Simulation summary

Within rev-vdW-DF2, monoclinic MnPS3 (manganese phosphorus trisulfide) (C2/m, no. 12) is found to have an average volume per atom of 19.9 Å³ per atom.
Within PBEsol+U, tetragonal BaSrTi2O6 (BST50) (P4mm, no. 99) is found to have an average volume per atom of 12.2 Å³ per atom.
Within DFT-LDA, TaV2MoS6 (R3) is found to have a total magnetic moment per atom of 0.00 Bohr magnetons per atom.
tetragonal PbHfO2S (P4/mmm, no. 123) (at a pressure of 12 GPa) was studied in DFT (PBE) (remark: without LO-TO splitting), where its highest phonon wavenumber at q = 0 (without LO–TO splitting) equals 557 cm⁻¹.
GaAl2B3As6 (P3m1) was studied in DFT (PBEsol), where its formation energy equals 0.02 eV per atom.
Ag6PAs (P-6m2) was studied in PET-OMAD-S (machine-learned potential), where its frequency of the lowest Γ-point optical mode (negative values denote imaginary frequencies) equals -39.56 cm⁻¹.
RbRe2O6 (Fd-3m) was studied in DFT-LDA, where its density of states N(E) averaged over approximately E_F ± 0.4 eV equals 0.745 states/eV per atom and its max. atomic spin moment m_s equals 0.003 μB.
Within DFT (PBE), tetragonal RuCoAl2 (P4/mmm, no. 123) (remark: doubtful: it includes the strain energy of another functional's geometry) is found to have a formation energy of -0.61 eV per atom.